DFT results

3-atom indium cluster adsorbed on θ-TaN(0001) whose next N sites are all filled by NH, without surface reaction by PBEsol (remark: the same calculation in r2SCAN+rVV10 missed its lab check; an idealized termination) → energy change on going from the flat-lying to the heaped or upright form 0.21 eV
Si(110) surface with all other sites capped by H, band of the rock of CH3 bonded to Si (2 modes per cell) at the reacting site after the step SiH3CH3(g) → SiH3* + CH3* (at two bonded surface atoms (bare Si and bare Si)), cell area 1.3 nm² by r2SCAN+rVV10 (remark: the product may have lower forms) → harmonic freq. (intensity-weighted avg.) 777 1/cm, ω_harm (D in place of H) 610 1/cm
α-Al2O3 (0001) (hydroxylated, bridging OH: 15.3 nm⁻²), Cl atom (bonded to Sn; accepting 2 H bonds from O; one of 2 alike) of intact adsorbed SnCl2, areal coverage of 0.73 per square nanometer by PBEsol ΔSCF on r2SCAN+rVV10 geometries (remark: its lab check passed, but had no case like this) → Cl 2p3/2 core-level binding energy (CLBE, from the surface's pre-adsorption vacuum level, aligned to one measured peak) 202.26 eV
Ti-site Be in amorphous Ti42Si8N50, mean value over the sites sampled by RPBE on r2SCAN geometries (remark: not checked against measurements; a learned potential made the glass) → substitutional formation energy referenced to bulk Be and bulk Ti 1.24 eV
Ga DB backed by three N atoms near the interface of SiO2 with the polar faces of GaN, 0.7 Å into the GaN from interface 1, the Ga face, (0001), of GaN against SiO2, total charge 0, reaction: among the atoms of Ga-H + H′2, a step that breaks Ga-O, Ga-H and H-H and forms Ga-H and H-H by r2SCAN+rVV10 (remark: one path at one site in one model; the products have a lower arrangement; not checked against measurements) → reaction energy 0.63 eV
amorphous indium-zinc oxide (1:3 In:Zn), O atom (bonded to 1 In and 4 Zn; 3.63 Å from the defect) at interstitial H (charge -1; as H on metal; nearest metals Zn at 1.6 Å, Zn at 1.9 Å, In at 2.2 Å, Zn at 3.0 Å and Zn at 3.1 Å) by r²SCAN (remark: such values missed their lab check; a learned potential made the glass; usually not the lowest form at this charge) → ¹⁷O QCC (C_Q) 2.15 MHz, electric-field-gradient (EFG) asymmetry η 0.16
cubic Cu (Fm-3m), Bi solute atom at the (100) surface, non-reconstructed (9 -1 1) slab, steps ∥ [011], 11.4 Å terraces, 7.6 Å of step per Bi atom, E = 0 for Bi occupying a first-layer Cu lattice site at the terrace center by RPBE on rescaled PBEsol geometries (remark: not checked against measurements) → relative energy of the solute on a step-edge Cu lattice site -0.15 eV, site energy as a step-attached adatom (extra Cu atom referenced to the bulk) -0.07 eV, terrace adatom site energy E_site (bulk reference for the extra host Cu atom) 0.16 eV
the reaction Ru(C6H6)(chd)(g) + 31/3 O3(g) → Ru(s) + 12 CO2(g) + 7 H2O(g), chd: 1,3-cyclohexadiene by ωB97M(2) with measured sublimation enthalpies (remark: the same calculation in ωB97M-V missed its lab check) → ΔH(298 K) of reaction -86.66 eV
elementary step CH2CCH* + * → CH2C* + CH* on Pt(111) by RPBE//rev-vdW-DF2 (remark: not checked against measurements) → reaction energy relative to isolated adsorbed species, without coadsorbate interactions -0.59 eV
Hf0.25Zr0.75O2 (polar orthorhombic Pca2₁) doped with Ga on 12.5% of the cation sublattice and charge-balanced by vacancies on 3.12% of O sites, 0 GPa, Zr21Hf7Ga4O62 quasirandom supercell, single configuration by r²SCAN (remark: not checked against measurements; the polar phase is strongly distorted; uncertain, as one strain is very soft) → VRH bulk modulus 180 GPa, isotropic aggregate shear modulus, (GV + GR)/2 78 GPa
rocksalt TaC (Fm-3m), Zn_Ta by RPBE (remark: not checked against measurements) → diagonal component of the isotropic elastic dipole tensor, P11 = P22 = P33 (positive for lattice expansion) -0.2 eV
amorphous indium-gallium oxide (1:5 In:Ga), O atom (bonded to 3 Ga; 2.67 Å from the defect) at an O vacancy (charge +2; the missing O was bonded to 1 In and 2 Ga; nearest metals In at 1.9 Å, Ga at 2.0 Å, Ga at 2.6 Å, Ga at 2.7 Å and In at 3.3 Å) by r²SCAN (remark: such values missed their lab check; a learned potential made the glass; includes a lasting rearrangement of the glass) → ¹⁷O QCC (C_Q) 5.67 MHz, electric-field-gradient (EFG) asymmetry η 0.20
a 4-atom Re cluster on Mo(110), unreacted with the surface by RPBE (remark: the same calculation in r2SCAN+rVV10 missed its lab check) → energy change on going from the flat-lying to the heaped or upright form 1.84 eV
zincblende CdTe (F-43m), interstitial Cu diffusion, path: the lowest for long-range travel, charge +1 by PBEsol (remark: a rival form or path lies close; not checked against measurements) → lowest principal value of the migration dipole tensor, P_saddle − ⟨P_ground⟩ with the ground state averaged over its orientations (positive when it dilates the lattice) -2.1 eV, ΔP2 (ΔP1 ≤ ΔP2 ≤ ΔP3), principal values of the saddle-point elastic dipole minus the orientation-averaged ground-state dipole, positive = expansive -1.9 eV, ΔP_max, largest principal elastic dipole of the transition state after subtracting the orientation-averaged ground-state dipole (positive for dilatation of the crystal) 0.9 eV
an O vacancy with added 2 H near the interface of orthorhombic Hf0.5Zr0.5O2(100) on amorphous SiO2, 5.9 Å into the orthorhombic Hf0.5Zr0.5O2 from interface 1 by TASK (remark: one site in one model; the passivant doesn't stay bonded at the defect; the same calculation in HSE06 missed its lab check) → defect charge transition energy (+4/+2) above the valence band edge of orthorhombic Hf0.5Zr0.5O2 1.87 eV
clean nickel (111) surface, ordered monolayer of the phosphonic acid C2H7O3P (R-PO(OH)2 → RPO3H* + ½ H2, R = ethyl), surface density 4.81 molecules per nm², 1 in each cell by rev-vdW-DF2 (remark: this kind of calculation missed its lab check; such changes were mostly too negative) → work function shift ΔΦ on coating -1.29 eV